1. trigonal Au5Bi2Sb4 (01-11) surface [P-3m1]: DFT (LDA) work function 4.68 eV
2. tetragonal SrRh2P4 (211) surface [I4/mmm]: DFT-r2SCAN work function 4.27 eV